Calculated properties

Ga3Al2As3Sb2 [#119], -0.75% [110] uniaxial strain; DFT (PBE); energy relative to the unstrained cell 0.317 meV/atom; uniaxial stress, positive in tension -0.480 GPa
ordered In1.5Ga0.5O3 [#146], strained +1.2% in shear between [0001] and [11-20]; DFT (PBE); energy relative to the unstrained cell 0.325 meV/atom; shear stress 0.697 GPa